Calculated properties

amorphous phase of InGaZnO$_4$ (3 K/ps quench), O atom (bonded to 3 Ga; 2.54 Å from the defect) at an O vacancy holding two H (charge +2; as one H on metal and a hydroxyl; the missing O was bonded to 3 Ga; nearest metals Ga at 1.6 Å, Ga at 2.1 Å, Ga at 2.7 Å, Ga at 2.9 Å and In at 3.4 Å); LAK on r2SCAN geometries (remark: such values missed their lab check; a learned potential made the glass; includes a lasting rearrangement of the glass); ¹⁷O C_Q: 4.87 MHz